First-principles data

| Crystal | System | Functional | Remark | lg(k_rev/s⁻¹), T = 250 °C |
|---|---|---|---|---|
| Cu(111) (clean surface) | reaction Hf(NMe2)4 → C8H23HfN4* + H* (by C-H scission; Hf(NMe2)4 = tetrakis(dimethylamido)hafnium) at a full inhibitor layer of 1,3-diisopropylimidazol-2-ylidene (bound by IiPr → IiPr*; 1.3 per nm²), less one molecule per cell,, 1.48 nm² cell, gas at 10 Pa | transition-state theory on rev-vdW-DF2//r2SCAN+rVV10 | not checked against measurements; an unconfirmed saddle; no path to this product was searched; with estimated vibrations | 9.9 |